First-principles data

Compound  Case  Method  Remark  Segregation energy relative to a substitutional site in bulk CoSi₂ (negative = favorable segregation) [eV]
Mg substituting for Si at the coincidence interface of Si-terminated CoSi2(111) with N-terminated WC-type TaN(0001)  substituting for Si 0.5 Å from the interface plane, one solute atom per 0.86 nm², matched at 7:12 surface cells, rotated by 10.9°, TaN strained by -2.2% and -2.2%  DFT (r2SCAN)  not checked against measurements; an idealized interface, with no sites tried inside the TaN; a lower structure may exist; the clean interface may be only metastable  -1.23